Simulation summary

| crystal | theory | remark | harmonic free energy of adsorption at 10 Pa (200 °C) [eV] | harmonic free energy of adsorption at 10 Pa (300 °C) [eV] | harmonic free energy of adsorption at 10 Pa (400 °C) [eV] |
|---|---|---|---|---|---|
| CH3CCH on MnP-type RhSi(011), Si-terminated, in the b < a < c axis setting | rev-vdW-DF2 | this method missed its lab check on binding energies | -0.72 | -0.45 | -0.17 |
| HF* on Mo(321) | r2SCAN+rVV10//rev-vdW-DF2 | the same calculation in rev-vdW-DF2 missed its lab check on binding energies | 0.32 | 0.52 | 0.72 |
| cyclo[CH2CH2CH2CH2CHCH]* on W(110) | rev-vdW-DF2 | this method missed its lab check on binding energies | -0.59 | -0.31 | -0.04 |
| SiI3N(CH3)2 on the silicon-terminated (021) surface of C49-phase TiSi2 (lattice parameters a < c < b) | rev-vdW-DF2 | this method missed its lab check on binding energies; some starts fell apart, so it may be short-lived | 0.56 | 0.86 | 1.15 |